| crystal | space group | method | PDOS(E_F) of niobium 4d orbitals per eV per atom of Nb | PDOS(E_F) of palladium 4d orbitals per eV per atom of Pd |
|---|---|---|---|---|
| Nb2Pd3 | I4/mmm | r²SCAN | 0.90 | 0.31 |